{"compound": "h-BN", "space_group": "P63/mmc", "system": "B on N's site next to a vacancy of N, at the measured lattice, charge +1, atom: B with 2 N at 1.37 to 1.38 Å, 1.6 Å from the defect", "method": "PBEsol ΔSCF on r²SCAN geometries", "remark": "such values missed their lab check, which had only other elements", "core-level B 1s binding-energy shift (relative to the perfect crystal) [eV]": 1.83}
{"compound": "buckled-dimer Si₀.₅Ge₀.₅(100)p(2×2) surface without adsorbates", "system": "B atom (in BCl2; bonded to 2 Cl, and to Ge of the surface) of reacted BCl3 (split into BCl2 (on Ge) and Cl (on Si)), areal coverage of 0.82 per square nanometer", "method": "PBEsol ΔSCF on r²SCAN+rVV10 geometries", "remark": "not checked against measurements; one random arrangement of the alloy; other products may be lower; less sure, as electrons probably drifted into a level that the hole pulls down", "core-level B 1s binding-energy shift (relative to B bonded to 3 Cl in gaseous BCl3) [eV]": -3.70}
{"compound": "GaN", "system": "B–Zn defect pair (BGa–ZnGa), charge -1, atom: B with 4 N at 1.59 to 1.70 Å, part of the defect", "method": "PBEsol ΔSCF on r²SCAN geometries", "remark": "such values missed their lab check, which had only other elements", "core-level B 1s binding-energy shift (relative to B on Ga's site at charge 0) [eV]": -0.51}
{"compound": "4H-SiC", "system": "B–Si defect pair (BC–SiC), 4H polytype, charge +1, on the C site with 4 Si at 1.89 Å, atom: B with 4 Si at 1.92 to 2.12 Å, part of the defect", "method": "r²SCAN ΔSCF", "remark": "such values missed their lab check, which had only other elements; less sure, as charge may have moved towards the hole", "core-level B 1s binding-energy shift (relative to B on Si's site at charge -1) [eV]": -1.45, "final-state (screening) part of the B 1s shift (relative to B on Si's site at charge -1) [eV]": -0.59}
{"compound": "(OH + H)/Ge(100)-(2×1) (one pair per dimer, all OH on one side of the row)", "system": "B atom (in BCl2; bonded to 2 Cl, and to O of the surface) of reacted BCl3 (split into BCl2HO (with OH from the slab, with no bond to the surface) and Cl (on Ge)), areal coverage of 0.78 per square nanometer", "method": "r²SCAN ΔSCF on r²SCAN+rVV10 geometries", "remark": "not checked against measurements; other products may be lower; less sure, as electrons probably drifted into a level that the hole pulls down", "core-level B 1s binding-energy shift (relative to B bonded to 3 Cl in gaseous BCl3) [eV]": -2.52, "final-state (screening) part of the B 1s shift (relative to B bonded to 3 Cl in gaseous BCl3) [eV]": -0.90}
{"compound": "(111) surface of TiN with a full NH overlayer where the next nitrogen layer would lie", "system": "B atom (bonded to 3 Cl, and to N of the surface) of intact adsorbed BCl3, areal coverage of 1.08 per square nanometer", "method": "RPBE ΔSCF on r²SCAN+rVV10 geometries", "remark": "not checked against measurements; an idealized termination", "core-level B 1s binding-energy shift (relative to B bonded to 3 Cl in gaseous BCl3, after adding the adsorbate-free surface's work function) [eV]": -5.01}